Compound	Space group	System	Method	Remark	ε(+1/0) − E_v [eV]	E_c − ε(+1/0) [eV]	ε(0/-1) − E_v [eV]	E_c − ε(0/-1) [eV]
Cd2Sn2AsP3	C2	P vacancy, site 4c at 0.25 0.26 0.74	DD-RSH-CAM	further charges may be stable	0.55	0.44	0.79	0.21